Task: estimate the r2SCAN+rVV10 result for Ga$_{2}$AgPSe$_{2}$ (space group I-4m2).
Answer: shear modulus G 24 GPa and modulus of elasticity in tension 65 GPa

Task: estimate the HSE06 result for Cd$_{2}$HgMgS$_{4}$ (space group I-42m).
Answer: computed direct gap E$_{g}$^dir 2.21 eV

Q: What does r2SCAN give for the (111) surface of Ga$_{2}$ErSm$_{2}$ (space group P4/mbm)?
A: The work function φ is 3.48 eV.

Task: estimate the r2SCAN result for the (110) surface of Pt$_{3}$W$_{5}$ (space group Cmmm).
Answer: work function φ 4.66 eV

Task: estimate the r2SCANh result for Ag$_{4}$ScGa$_{3}$S$_{8}$O$_{32}$ (space group C2/m).
Answer: ρ$_{calc}$ 3.99 g cm⁻³ and E$_{compound}$ − E$_{competing}$ phases 7 meV atom⁻¹

Q: What does r2SCAN give for a neutral Ag vacancy in Ba3Ag2S4 (space group C2/m)?
A: The vacancy-induced change in total magnetic moment is 0.00 μB.

Q: What does r2SCAN give for Mn$_{3}$GeC (space group Pm-3m)?
A: The bulk modulus K is 100 GPa.

Q: What does r2SCAN give for MgInCrS4 (space group Imma)?
A: The cell volume per atom is 20.7 A^3/atom.